First-principles data

monoclinic MnTiO4 (P21/c, #14)
functional: r²SCAN+U and HSE06
frequency of the highest polar LO mode: 809 cm⁻¹

orthorhombic CaSeO3 (Pnma, #62), at 300 K
functional: DFT (r2SCAN)
single-grain lattice thermal conductivity κl (a axis, 100 nm grain): 3.4 W/m-K
lattice thermal conductivity along the b axis within a single 100 nm grain: 4.2 W/m-K
κL along c in a single 100 nm grain: 3.9 W/m-K

tetragonal Ag2MnGaSe4 (I-4, #82)
functional: r²SCAN+rVV10
frequency of the highest phonon mode: 245 cm⁻¹
mean vibrational frequency: 136 cm⁻¹
Debye temperature ΘD based on the mean phonon frequency ⟨ω⟩: 260 K
width of the widest forbidden frequency range between phonon bands: 37 cm⁻¹
phonon zero-point energy EZP: 25.2 meV/atom
cv at 298 K: 0.291 J/g·K

orthorhombic BeGeAsP (I212121, #24)
functional: r²SCAN with spin–orbit coupling
remark: The undoped crystal's own electrons and holes change the coefficient by 10 μV/K or more up to 10¹⁸ per cm³ at 900 K, and the second set's often at heavier doping and lower temperature too. Those values hang on the gap, and on giving electrons and holes the same relaxation time. r2SCAN usually makes a gap too narrow. HSE06 gives these bands a gap of 1.32 eV
S (undoped, τ ∝ 1/DOS, 600 K): 46 μV/K
S (undoped, τ ∝ 1/DOS, 900 K): 11 μV/K

orthorhombic Ni(O2)2F2 (Pca21, #29)
functional: hybrid DFT (HSE06)
clamped-ion dielectric permittivity ε(∞): 2.46
n: 1.57
linear birefringence: 0.183
normal-incidence reflectance below the band gap: 0.049
electronic polarizability αe: 6.99 Å³ per formula unit

rhombohedral Ba3ZnPtO6 (R-3c, #167)
functional: DFT (r2SCAN)
first moment of the normalized barium partial phonon density of states: 111 cm⁻¹
first moment of the normalized zinc partial phonon density of states: 145 cm⁻¹
first moment of the normalized platinum partial phonon density of states: 191 cm⁻¹
first moment of the normalized oxygen partial phonon density of states: 372 cm⁻¹

orthorhombic ScCuSi (Pnma, #62)
functional: DFT (r2SCAN)
TCR at room temperature: 0.39 % per K
volume resistivity at 77 K: 5.6 micro-ohm cm
resistivity of a 8 nm nanowire along the most favorable of the three axes at room temperature: 72 micro-ohm cm
current-weighted carrier mean free path ℓ (300 K): 7.5 nm
Drude lifetime τD at room temperature: 23 fs
electronic thermal conductivity κe at room temperature estimated using the Wiedemann-Franz law: 15 W/m-K

orthorhombic KNa2GaO3 (Pnma, #62)
functional: DFT (r2SCAN)
average self-force constant of K: 50 N/m
average self-force constant of Na: 64 N/m
average self-force constant of Ga: 371 N/m
average self-force constant of O: 172 N/m